Computed values

formula; symmetry; system; method; RPBE ΔE_ads(*O) [eV]
titanium tungsten boride (TiWB); Cmcm, #63; -; RPBE; -1.857
Mn-Co-Ga compound Mn3Co3Ga2; R3m, #160; (11-20) slab, slab: large; RPBE; -0.885